## cubic Fr$_2$TbAgBr$_6$ (Fm$\bar{3}$m, No. 225)
r²SCAN+rVV10 results
shortest Tb–Br bond length: 2.78 angstrom
shortest Ag–Br bond length: 2.82 angstrom
shortest Fr–Br bond length: 3.96 angstrom

## orthorhombic BaRh$_2$Zn$_5$ (Immm, No. 71)
r2SCAN results
volume per atom: 20.0 Å³/atom

## rhombohedral K$_3$NaMgCl$_6$ (R$\bar{3}$c, No. 167)
r²SCAN+rVV10 results
number of electrons in occupied 3p states per K atom: 6.0
K 3p-band center vs. VBM (occupied states): -11.01 eV
number of electrons in occupied 3p states per Cl atom: 5.8
Cl 3p-band center vs. VBM (occupied states): -0.93 eV

## rhombohedral ScAl$_3$ (R$\bar{3}$m, No. 166)
r2SCAN results
L* value: 82
CIELAB a* (+ red, − green): -1
CIELAB b*: 1
CIE 1976 a,b chroma: 1

## orthorhombic YNi$_4$Ga (Cmmm, No. 65)
r2SCAN results
heat of formation: -0.47 eV per atom

## hexagonal MgPtZn (P$\bar{6}$2m, No. 189)
r2SCAN results
density of states at the Fermi level with spin-orbit coupling: 0.30 per eV per atom
binding energy per atom relative to free atoms (SOC included): 3.40 eV per atom

## trigonal V$_3$Si$_2$O$_5$(OH)$_4$ (P31m, No. 157)
r²SCAN+U+rVV10 results
ΔE$_{hull}$: 42 meV/atom
volumetric mass density: 3.26 g/cc

## tetragonal Rb$_4$VSe$_4$ (P4$_2$/nmc, No. 137)
r²SCAN+rVV10 results
magnetic moment at the V site: 0.98 Bohr magnetons